DFT results

crystal, space group, system, functional, hole mass (harmonic mean over directions) [m_e]
ordered SnS0.5Se1.5, "P2_1/m, No. 11", "two-dimensional (2D) nanosheet, 1-layer-thick film", r2SCAN+D3(BJ), 0.410